Computed values

With r2SCAN on HSE06 geometries, we obtain for an oxygen self-interstitial in magnesia (charge -1, spin 1/2, about D3d symmetry, nucleus: O with 6 Mg at 2.00 to 2.25 Å, 2.47 Å from the atom with the most spin, mean of 6 alike) (remark: this charge is never the stable one) a quadrupole coupling eQVzz/h of ¹⁷O of 1.77 MHz and a net spin on the atom (in its Voronoi cell) of 0.014 electrons.

Calculations on N,N'-dimethyl-2,4-pentanediimine (enamine) adsorbed on α-cristobalite SiO2(101) with 4.9 single silanols per nm² (coverage 0.61 per nm², reacted: C7H15N2 (with H from the surface, unbound)) with ωB97M-V//r2SCAN+rVV10 (remark: the same calculation in r2SCAN+rVV10 missed its lab check; other products may be lower) yield a reactive adsorption energy from the gas (negative if exothermic) of -1.23 eV.

With r2SCAN+rVV10, we obtain for the band of the antisymmetric Hf-O stretch of O bonded to three Hf (mixed with the bend of OH bonded to three Hf; skeletal bend at Hf bonded to six O; the highest in wavenumber of 3 such; one mode per cell) at the reacting site after the step O-H* + HfCl4 → O-HfCl3* + HCl on hydroxylated (001) surface of monoclinic HfO2 with 7.6 bridging OH groups per nm² (supercell cross-section 1.1 nm²) (remark: such values missed their lab check in r2SCAN+rVV10; the product may have lower forms) a harmonic wavenumber of 632 cm-1 and a harmonic wavenumber with D in place of H of 641 cm-1.

With DFT (PBEsol), we obtain for Zr2Al3 (space group No. 43) (at the r2SCAN equilibrium geometry, lattice constants ordered c < a < b) a product ρλ of resistivity and mean free path (constant mean free path, along a) of 22.2 ×10⁻¹⁶ Ω m², a product ρλ of resistivity and mean free path (constant mean free path, along b) of 29.3 ×10⁻¹⁶ Ω m², a product ρλ of resistivity and mean free path (constant mean free path, along c) of 13.9 ×10⁻¹⁶ Ω m² and a product ρλ of resistivity and mean free path (constant mean free path, from the conductivity's mean over directions) of 19.9 ×10⁻¹⁶ Ω m².

With B2GP-PLYP-D3(BJ)//ωB97X-D3(BJ), we obtain for the gas-phase dissociative ionization e⁻ + BH2Ph → BH2⁺ + Ph + 2 e⁻ (remark: not checked against measurements) a thermochemical threshold energy at 0 K of 13.33 eV.

With r2SCAN meta-GGA, we obtain for titanium-doped ZrO2 in the polar Pca2_1 phase, Ti on 6.25% of cation sites (epitaxially strained to the (111) plane of the polar phase at +1% biaxial strain, in its own lowest-energy orientation, single Zr30Ti2O64 SQS) (remark: not checked against measurements) an energy relative to the polar Pca21 film of 0.0 meV per formula unit.

With DD-PBE0 on HSE06 geometries, we obtain for a missing zinc atom in IGZO (space group No. 10) (Ga and Zn ordered in rows, charge -1, spin 1/2, about Cs symmetry, nucleus: Zn with 4 O at 1.96 to 2.02 Å, 4.39 Å from the atom with the most spin) (remark: this charge is never the stable one; the isotropic part lacks core polarization) an isotropic ⁶⁷Zn hyperfine coupling a of -2.30 MHz and an axial ⁶⁷Zn hyperfine coupling b (A∥ = a + 2b) of 0.33 MHz.

With r2SCAN on HSE06 geometries, we obtain for the oxygen-oxygen pair (O_C–O_C) in 4H-silicon carbide (4H polytype, charge -1, spin 1/2, on the hexagonal site of C and the hexagonal site of C, about C1 symmetry, nucleus: Si with 3 C at 1.90 to 1.95 Å, 2.98 Å from the atom with the most spin) (remark: the isotropic part lacks core polarization) an isotropic ²⁹Si hyperfine coupling a of -170 MHz and an axial ²⁹Si hyperfine coupling b (A∥ = a + 2b) of -13.9 MHz.

Calculations on substitutional calcium on the gallium site in gallium(III) nitride (charge state -1, free-carrier scattering neglected, defect concentration 1 × 10²⁰ cm⁻³) with HSE06 (partly with r2SCAN force constants) + T-matrix and Boltzmann transport (remark: the same calculation in r2SCAN missed its lab check on dopants that give free carriers) yield a mean phonon-defect scattering rate from the mass change alone (1 THz) of 0.0077 ns⁻¹, a mean phonon-defect scattering rate from the mass change alone (1.5 THz) of 0.039 ns⁻¹, a mean phonon-defect scattering rate from the mass change alone (2 THz) of 0.12 ns⁻¹, a mean phonon-defect scattering rate from the mass change alone (3 THz) of 0.66 ns⁻¹, a mean phonon-defect scattering rate from the mass change alone (4 THz) of 2.6 ns⁻¹ and a mean phonon-defect scattering rate from the mass change alone (6 THz) of 22 ns⁻¹.

Calculations on the reaction O-H* + WF6 → O-WF5* + HF on TiN(111) surface with a full O monolayer at bulk-continuation N sites, one in three O present as O-H (in-plane cell area 0.93 nm², pressure of the gas 10 Pa) with transition-state theory on optB88-vdW//r2SCAN+rVV10 (remark: r2SCAN+rVV10 missed its lab check on sticking probabilities; crowded by its periodic images; the adsorbed molecule is an ion) yield a log10 of the net rate per site in s⁻¹, ignoring competing reactions (150 °C) of 1.8, a log10 of the net rate per site in s⁻¹, ignoring competing reactions (250 °C) of 1.5, a log10 of the net rate per site in s⁻¹, ignoring competing reactions (350 °C) of 1.3 and a log10 of the net rate per site in s⁻¹, ignoring competing reactions (450 °C) of 1.1.

Calculations on a nitrogen self-interstitial in β-silicon nitride (charge 0, spin 1/2, about Cs symmetry, nucleus: Si with 4 N at 1.72 to 1.74 Å, 4.25 Å from the atom with the most spin, mean of 2 alike) with HSE06 hybrid DFT (remark: the isotropic part lacks core polarization) yield an isotropic ²⁹Si hyperfine coupling a of -5.98 MHz and an axial ²⁹Si hyperfine coupling b (A∥ = a + 2b) of -0.71 MHz.

Calculations on the reaction BH3(g) + H* → BH2* + H2(g) (exchange with a surface group; the two bonds swap partners) at a surface Si atom on strained Si(001)-2x1:H (−1.5% in-plane, negative for compression) (periodic surface cell, 2.29 nm²) with r2SCAN+rVV10 (remark: not checked against measurements) yield an adsorption energy before reaction (negative if bound) of -0.86 eV, a reaction energy (from the separated reactants to the separated products) of -0.04 eV, a reaction energy (from the separated reactants to the adsorbed products, before desorption) of -0.06 eV and a desorption energy of the gaseous product of 0.02 eV.

Calculations on an O atom (neighbours In at 2.07 Å (which has 4 O), In at 2.13 Å (4 O), In at 2.26 Å (5 O), In at 2.29 Å (5 O); 3.95 Å from the defect) at an O vacancy (charge +2; the missing O was bonded to 4 In; nearest metals In at 2.2 Å, In at 2.3 Å, In at 2.3 Å, In at 2.7 Å and In at 3.6 Å) in amorphous In2O3 (a-In2O3) (broadening of 1 eV, energy axis shifted so the ZnO peak matches experiment) with LAK with a full core hole on r2SCAN geometries (remark: not checked against measurements; a learned potential made the glass; includes a lasting rearrangement of the glass) yield a peak cross-section of the O K-edge absorption (1st of 2 peaks) of 1.21 Mb and a peak cross-section of the O K-edge absorption (2nd of 2 peaks) of 0.81 Mb.

Calculations on cyclo[CH(O)CHCHCHCHCH]* decomposition to C6H6* and adsorbed atomic oxygen on the (0001) surface of ruthenium with harmonic transition-state theory on RPBE//rev-vdW-DF2 yield a log10 of the forward rate constant in s⁻¹ (200 °C) of 7.3, a log10 of the forward rate constant in s⁻¹ (300 °C) of 8.3, a log10 of the forward rate constant in s⁻¹ (400 °C) of 9.0 and a log10 of the backward rate constant in s⁻¹ (300 °C, per site at unit coverages) of -3.7.

With ωB97M-V/C-PCM//B3LYP-D4, we obtain for the aqueous reaction H2O2 + Zn(OH)(OZn(OH)(H2O)2)(H2O)2 → Zn(OH)(OOH)(H2O)2 + Zn(OH)2(H2O)2 (undissociated molecules at 1 mol/L in pure water, no explicit solvent) (remark: checked against only a few measurements) a Gibbs energy of reaction at 25 °C of 76.6 kJ/mol.

Calculations on a gallium self-interstitial in β-gallium(III) oxide (space group No. 12) (most stable geometry for each charge state) with HSE06 hybrid DFT (remark: it may have changed its form; not checked against measurements) yield a transition level above the valence band top at -2% biaxial strain in the (001) plane (+3/+1) of 3.625 eV.

Calculations on the aqueous-phase peracetic acid oxidation of the Si-Ge bond in a SiH(GeH3)(SiH3)-GeH3 cluster representing SiGe (oxidation in a single elementary step, 1 molar etchant, 3 more waters included explicitly) with ωB97M-V/SMD//B3LYP-D4 (remark: this method missed its lab check; ωB97M-V's barriers for Ge and SiGe are far above those from measured etch rates) yield a gas-phase electronic part of the Gibbs energy barrier at 25 °C of 111.1 kJ/mol, a continuum solvation part of the Gibbs energy barrier at 25 °C of -39.8 kJ/mol, a zero-point part of the Gibbs energy barrier at 25 °C of -2.2 kJ/mol, a thermal enthalpy part of the Gibbs energy barrier at 25 °C of 1.7 kJ/mol and an entropic (-TΔS) part of the Gibbs energy barrier at 25 °C of 51.1 kJ/mol.

With r2SCAN+rVV10, we obtain for B2H6 adsorbed on the bare (111) facet of Cu (adsorbed as the whole molecule, 1.14 per square nanometre) (remark: this method missed its lab check) an adsorption energy (negative if bound) of -0.29 eV.

Calculations on substitutional titanium on the gallium site in gallium(III) arsenide (μ_tot(q = 0) = 1 μB, μ_tot(q = -1) = 2 μB) with DD-r2SCAN (remark: such barriers missed their lab check, and real ones can be far lower) yield a classical capture barrier from the configuration-coordinate curves (electron capture at charge 0) of 0.05 eV and a Marcus capture barrier (electron capture at charge 0) of 0.05 eV.

Calculations on a gallium self-interstitial in gallium(III) phosphide (charge 0, spin 1/2, about Cs symmetry, nucleus: P with 4 Ga at 2.30 to 2.38 Å, 2.3 Å from the atom with the most spin) with r2SCAN on HSE06 geometries (remark: this charge is never the stable one; the state is in doubt; the isotropic part lacks core polarization) yield an isotropic ³¹P hyperfine coupling a of 144 MHz and an axial ³¹P hyperfine coupling b (A∥ = a + 2b) of 17.6 MHz.

With r2SCAN+rVV10, we obtain for a slab model of the orthorhombic Pca21 ZrO2 (011) surface (free-standing, 12 cation layers) (c as polar axis, F⁻ bound to the positive polar surface and F on O sites of the negative one, areal density 1 per 38 Å² each) (remark: not checked against measurements) a mean bond length of F bound to 1 cation (at the polarization's positive face) of 1.91 Å, a mean Bader charge of F bound to 1 cation (at the polarization's positive face) of -0.70 e, a mean bond length of O bound to 2 cations (at the polarization's positive face) of 1.99 Å, a mean Bader charge of O bound to 2 cations (at the polarization's positive face) of -1.25 e, a mean bond length of O bound to 3 cations (at the polarization's positive face) of 2.11 Å and a mean Bader charge of O bound to 3 cations (at the polarization's positive face) of -1.30 e.

With ωB97M-V/SMD//B3LYP-D4 with no outer waters, we obtain for the aqueous conversion of [FeF2(H2O)4]⁺ (octahedral, sextet) to [FeF2(H2O)3]⁺ (trigonal bipyramidal, sextet) (water gained or lost referenced to the liquid) (remark: not checked against measurements) a standard Gibbs energy change at 25 °C of 28.1 kJ/mol.

Calculations on substitutional aluminum on the tin site in tetragonal rutile stannic oxide (most stable geometry for each charge state) with HSEsol (remark: not checked against measurements) yield a transition level above valence band (0/-1) of 0.67 eV, a pressure coefficient of the transition level's height above the valence band (0/-1) of -3 meV/GPa and a pressure coefficient of the transition level's depth below the conduction band (0/-1) of 56 meV/GPa.

Calculations on a near-interface O vacancy with 2 N substituted for 2 O beside it, for amorphous Al2O3 on amorphous InGa3Zn2O8 (0.3 Å from interface 1 on the amorphous InGa3Zn2O8 side) with HSE06 hybrid DFT (remark: one site in one model; this method missed its lab check) yield an isotropic N-14 hyperfine coupling of the atom with the most spin (charge state +1) of 27.5 MHz.

With r2SCAN+rVV10, we obtain for Ti atom adsorbed on the surface of a freestanding 1T-PtSe2 monolayer (remark: the carrier is lower when delocalised; the same atoms are lower as another defect; such values missed their lab check) a transition level above valence band (0/-1) of 2.21 eV, a transition level below conduction band (0/-1) of -0.64 eV and a transition level relative to the vacuum level (0/-1) of -3.74 eV.

With r2SCAN+rVV10//rev-vdW-DF2, we obtain for TaNI2 on N-terminated ε-TaN(10-11) (remark: the same calculation in rev-vdW-DF2 missed its lab check; some starts fell apart, so it may be short-lived) a formation energy (against Ta(s), HI(g), NH3(g) and H2(g)) of -5.94 eV.

Calculations on a free pair of neutral molybdenum and platinum atoms (lowest electronic state found, positive when Pt carries the partial positive charge) with scalar-relativistic r2SCAN yield a dipole moment (0.35 Å apart) of -0.48 D, a dipole moment (0.4 Å apart) of -6.64 D, a dipole moment (0.45 Å apart) of -2.03 D, a dipole moment (0.5 Å apart) of -2.23 D, a dipole moment (0.6 Å apart) of -4.08 D and a dipole moment (0.7 Å apart) of -4.90 D.

Calculations on the reaction Ni(Cp)* → Ni(cyclo[CCHCHCHCH])* + H* on Al/Ni-terminated NiAl(110) precovered with 3.2 I per nm² (cell cross-section 0.94 nm^2) with r2SCAN+rVV10//rev-vdW-DF2 (remark: the same calculation in rev-vdW-DF2 missed its lab check on clean surfaces' barriers; the barrier may be too high, as the path starts above the reactants' lowest state; it binds differently on the clean surface) yield an energy of the transition state less that on the clean surface, both relative to the gas of -0.04 eV.

With PBE0-D3(BJ)/SMD//B3LYP-D4 with 12 explicit outer waters, we obtain for the complex formation step NH3 + [In(NH3)5(H2O)]³⁺ ⇌ [In(NH3)6]³⁺ + H2O in aqueous medium (remark: the same calculation in ωB97M-V/SMD missed its lab check; the method's mean absolute error on like measurements is 2.2 log units) a log10 of the binding constant at 25 °C of 1.2.

With optB88-vdW//rev-vdW-DF2, we obtain for Co(CO)(NO) on the Co/Si-terminated (100) surface of CoSi (remark: the same calculation in rev-vdW-DF2 missed its lab check) a formation energy (against Co(s), CH4(g), H2O(g), NH3(g) and H2(g)) of 2.62 eV.

With HSE06 hybrid DFT, we obtain for Mg on Ti's site next to interstitial H in anatase TiO2 (space group I41/amd) (in its lowest form at each charge) (remark: not checked against measurements) a lowest principal value of the elastic dipole (positive if it expands the crystal) (charge -1, Fermi level at the valence band top) of 3.9 eV, a middle principal value of the elastic dipole (positive if it expands the crystal) (charge -1, Fermi level at the valence band top) of 8.5 eV and a highest principal value of the elastic dipole (positive if it expands the crystal) (charge -1, Fermi level at the valence band top) of 13.1 eV.

Calculations on tellurium at a substitutional site in cubic diamond (carbon) with r2SCAN meta-GGA (remark: this charge state isn't settled) yield a local moment on the Te atom (charge +1, in its PAW sphere) of 0.17 μB and a local moment on the Te atom (charge -1, in its PAW sphere) of 0.01 μB.